DFT results

crystal	space group	system	experiment	method	remark	result
trimethylaluminum (TMA) adsorbed on clean AlN(10-10)	-	coverage 1.08 per nm², reacted: split into AlC2H6 (on Al and N) and CH3 (on Al), 1 Al-C bond opened	-	r2SCAN+rVV10	not checked against measurements; counts from the monomer, though the vapour can be largely dimers; other products may be lower	reactive chemisorption energy, gas-phase reference (negative = exothermic) -3.50 eV
LaPd2Si2	I4/mmm, no. 139	-	-	RPBE	not checked against measurements	specific Sharvin conductance, (001) plane 0.727 ×10¹⁵ S/m²; specific Sharvin conductance, (100) plane 0.511 ×10¹⁵ S/m²; specific Sharvin conductance, (110) plane 0.502 ×10¹⁵ S/m²; specific Sharvin conductance, (101) plane 0.573 ×10¹⁵ S/m²; specific Sharvin conductance, (111) plane 0.535 ×10¹⁵ S/m²; direction-averaged specific Sharvin conductance 0.604 ×10¹⁵ S/m²
amorphous In-Ga oxide (In:Ga = 3:1)	-	O atom (bonded to 4 In; 3.75 Å from the defect) at an O vacancy (charge 0; the missing O was bonded to 3 In and 1 Ga; nearest metals Ga at 1.5 Å, In at 1.8 Å, In at 2.4 Å, In at 3.3 Å and Ga at 3.3 Å)	-	r2SCAN	such values missed their lab check; a learned potential made the glass	¹⁷O quadrupolar coupling constant C_Q -1.68 MHz; EFG asymmetry parameter η 0.56
NiAl (nickel monoaluminide)	Pm-3m, no. 221	isolated 3 nm thick (100) slab, 21 atomic layers thick, Al-terminated top and bottom, current in the [011] direction at 300 K	-	r2SCAN	not checked against measurements	ballistic Landauer conductance per unit width at μ − EF = -0.2 eV 39.9 G₀/nm; ballistic Landauer conductance per unit width at μ − EF = -0.1 eV 39.3 G₀/nm; ballistic Landauer conductance per unit width at μ − EF = +0.1 eV 39.1 G₀/nm; ballistic Landauer conductance per unit width at μ − EF = +0.2 eV 39.3 G₀/nm
gas-phase reaction Al(CH3CH(CH2)CH3)2(Me-amd) → Al(CH3CH(CH2)CH3)(Me-amd)(CH3) + CH3CHCH2	-	Me-amd: N,N'-dimethylacetamidinate	-	rev-vdW-DF2//PBE0-D3(BJ)	the same calculation in ωB97M-V missed its lab check	ΔrH(298 K) 74.6 kJ/mol
GaN (gallium mononitride)	-	Ni_Ga defect, charge -1, spin 1, about C1 symmetry, nucleus: Ni with 4 N at 2.01 to 2.03 Å, part of the defect and with the most spin	-	r2SCAN on HSE06 geometries	-	site spin magnetisation (Voronoi-cell integration) 1.631 electrons
bixbyite In2O3	Ia-3	Si on In's site, on the 8a site with 6 O neighbours at a mean 2.18 Å, with the pure elements as reservoirs	-	rev-vdW-DF2 with HSE06 band edges	not checked against measurements	E_form (EF at midgap) -3.43 eV; ground-state defect charge for EF − EV = Eg/2 1 e
InGaZnO4 in the amorphous phase	-	13 non-hydroxyl O atoms (those within 4 Å of the defect) at interstitial H (charge -1; as a hydroxyl; nearest metals In at 2.6 Å, Zn at 2.6 Å, Ga at 2.7 Å, Ga at 2.8 Å and In at 3.0 Å)	-	r2SCAN	not checked against measurements; a learned potential made the glass; metals trap two of the electrons, and in HSE06 such forms are almost never as stable as charge +1; includes a lasting rearrangement of the glass; without the cell's charged background, about 0.2 eV higher per unit of positive charge	average initial-state O 1s BE shift vs. the same atoms in the defect-free cell -0.06 eV
single Sb atom on free-standing monolayer 1H-WS2 with a V_WS6 vacancy complex (one W and its six S neighbours missing)	-	adatom at its binding site	-	r2SCAN+rVV10	-	Bader charge of Sb -0.40 e; Hirshfeld spin moment of Sb 0.02 μ_B; M_tot 1 μ_B; closest Sb–W distance 2.96 Å
bare TiN(100)	-	H2O adsorbed on a full inhibitor layer of pyridine (bound by pyridine → C5H4N* + ½ H2; 4.5 per nm²), 1.78 nm² cell	-	r2SCAN+rVV10	-	change in the cell's dipole moment on adsorption (positive if its positive end points outward) 0.06 e Å; ΔWF upon adsorption -0.06 eV; zero-point energy correction to the adsorption energy 0.10 eV; adsorption entropy ΔS_ads at 250 °C and 1 bar, harmonic approximation -154 J/(mol K)
Na2Si2O5 glass	-	reaction Na-O + H2O → Na-OH + H-O of one molecule with one Na-O bond, minimum over the sampled bonds of this type	-	r2SCAN on r2SCAN+rVV10 geometries	the same calculation in r2SCAN+rVV10 missed its lab check on reaction energies; a learned potential made the glass; the search is unsure in glasses with a metal; the product is barely a minimum	reaction energy relative to the gas-phase molecule and the pristine glass (negative = exothermic) -0.86 eV
Ti(NMe2)4 adsorbed on Si0.5Ge0.5(100)-(2×1), with one H on each dimer atom	-	molecularly adsorbed at 0.82 per nm²	-	ωB97M-V//r2SCAN+rVV10	not checked against measurements; one random arrangement of the alloy	adsorption energy E_ads (negative = exothermic) -0.77 eV
amorphous Ga-Zn oxide (Ga:Zn = 2:1)	-	Zn atom (neighbours O at 1.91, 1.93, 1.94 and 2.03 Å; nearest metal Zn at 2.91 Å; 4.03 Å from the defect) at interstitial H (charge 0; as H on metal; nearest metals Zn at 1.7 Å, Zn at 1.8 Å, Zn at 2.1 Å, Ga at 3.3 Å and Ga at 3.5 Å)	-	HSE06 on r2SCAN geometries	a learned potential made the glass; the isotropic part lacks core polarization; this form is never the stable one in HSE06	contact hyperfine coupling to the Zn-67 nucleus -11.9 MHz; ⁶⁷Zn hyperfine principal value (smallest in magnitude) -9.9 MHz; intermediate-magnitude principal value of the ⁶⁷Zn hyperfine tensor -11.9 MHz; ⁶⁷Zn hyperfine principal value (largest in magnitude) -14.0 MHz
SiO2 (silicon(IV) oxide)	-	Si PKA, α-quartz type, 4-fold O coordination, 180 atoms per supercell, 0 K, a single 29.7 eV knock-on event about 3° off the compression direction of one of the atom's bonds, at 3° to the vector to a bonded atom and 109° to the c axis, aimed 0.1 Å wide of the O atom 1.6 Å downrange	-	r2SCAN molecular dynamics	-	t(E_pot,max) 56.7 fs; displacement of the primary knock-on atom from its lattice site at maximum potential energy 0.60 Å; minimum O–O pair separation r_min attained in the simulation box 1.74 Å; O–Si distance of closest approach in the simulation cell 1.14 Å; minimum Si–Si pair separation r_min attained in the simulation box 2.41 Å
reaction Co(CO)3(NO)* → Co(CO)3* + NO* on Co/Si-terminated CoSi(100) precovered with 6.8 Cl per nm²	-	lateral cell area: 1.17 nm²	-	harmonic transition-state theory on r2SCAN+rVV10//rev-vdW-DF2	the same calculation in rev-vdW-DF2 missed its lab check on clean surfaces' barriers; the surface itself rearranges; the layer rearranges into a higher form than its reference, and a lower one may exist; the slab's lower magnetic state isn't used; may be too fast, as any rise to the separated fragments isn't counted	log10 of the reactive sticking probability at 300 °C, assuming no blocking by the layer -1.7
diamond cubic Si	Fd-3m	Cl on Si's site, charge +2, spin 1/2, about C2v symmetry, nucleus: Si with 4 Si at 2.35 to 2.37 Å, 3.54 Å from the atom with the most spin, mean of 4 alike	-	PBEsol on HSE06 geometries	another electronic state than HSE06's; the isotropic part lacks core polarization	²⁹Si isotropic hf coupling (Axx + Ayy + Azz)/3 -1.45 MHz; axial spin-dipolar term b of the ²⁹Si A-tensor (A∥ = a_iso + 2b) -0.75 MHz
Br adatom on free-standing monolayer 2H-WSe2	-	-	-	rev-vdW-DF2	-	charge state with the lowest formation energy at midgap EF -1 e
gaseous Sn(triaz)2	-	triaz: 1,3-diisopropyltriazenido	-	ωB97M-V//PBE0-D3(BJ)	-	ground-state spin multiplicity, M = 2S + 1 1
amorphous Si3N4 with 4.3 NH2 and 4.3 NH per nm²	-	etch step (*N)2(*NH)Si(NH2) + HF(g) + HF(g) → (*N)2SiF(NH2)···*NH2 + HF(g) (HF adding across the Si-N back bond (to *NH), with a second HF as the proton's relay), at the Si that starts bonded to N at 1.71, N at 1.71, N at 1.81 and N at 1.85 Å, 1.16 nm² cell	-	r2SCAN+rVV10	one patch of a glass that a learned potential made; one site of one small amorphous model; the saddle covers only a later part of the step; the surface is metastable, as it has a lower form; so low a frequency is only rough	lower bound on the imaginary frequency of the transition state 187 cm^-1
wurtzite CoO(0001) with 5.7 bridging OH per nm² (a model of cobalt's native oxide)	-	reaction HfCl4 → HfCl3* + Cl* at a full inhibitor layer of acetic acid (bound by AcOH + OH* → C2H3O2* + H2O; 5.7 per nm²), less one molecule per cell,, 1.40 nm² cell, gas at 10 Pa	-	transition-state theory on HSE06-D3(BJ)//r2SCAN+rVV10	not checked against measurements; from a constrained structure, not a true saddle; other bonds change too; the product can fall back, so it assumes a further step that takes 1 s; with estimated vibrations	log10 of the net turnover frequency in s⁻¹ at 150 °C, neglecting competing reactions -2.5; log10 of the net turnover frequency in s⁻¹ at 250 °C, neglecting competing reactions -1.8; log10 of the net turnover frequency in s⁻¹ at 350 °C, neglecting competing reactions -1.3
ML SnSe (structure type: SnS)	-	at +4% biaxial strain, in a form with the polar displacement turned along the zigzag axis, on the polar form's lattice	-	r2SCAN	not checked against measurements	ΔE vs. the polar structure 227.30 meV per 4-atom cell
(001)-oriented polar orthorhombic ZrO2 (space group Pca2_1) between short-circuited (0001)-oriented rhenium electrodes	-	single-domain film of 8 cation planes, atomically sharp contacts to hcp rhenium strained to match it, polarization with respect to the cubic fluorite phase	-	PBEsol with a finer k-mesh on r2SCAN+rVV10 geometries	the same calculation in r2SCAN+rVV10 missed its lab check; the electrode is strained by up to 6.0%; includes any change in the interface's bonding	switching-induced shift of the electron injection barrier (P away from minus toward the electrode) -0.52 eV
gaseous Ir(EtCp)(CO)	-	-	-	ωB97M-V//ωB97X-D3(BJ)	-	spin multiplicity M of the ground electronic state 3
ScRu3C	Pm-3m, no. 221	-	a = 4.031 Å (filled Cu3Au type, slightly carbon-deficient ScRu3C1-x, in equilibrium with Ru and C)	RPBE	-	lattice parameter a 4.0983 Å